Calculated properties

transition-state theory on rev-vdW-DF2//r²SCAN+rVV10 (no better than guessing on published processes) gives the initial uptake of Mo(CO)6 with no inhibitor on bare Mo(110) versus amorphous HfO2 with 6.7 OH per nm² (precursor at 10 Pa) (remark: this method missed its lab check on sticking probabilities; first steps on ideal surfaces, not a film's selectivity; one patch of a glass that a learned potential made; this approach missed its lab check on selectivity; uptake on Mo(110) may be too high) a log10[uptake rate on Mo(110) / uptake rate on HfO₂] at 150 °C of 11.9, a log10[uptake rate on Mo(110) / uptake rate on HfO₂] at 250 °C of 10.4 and a log10[uptake rate on Mo(110) / uptake rate on HfO₂] at 350 °C of 9.4.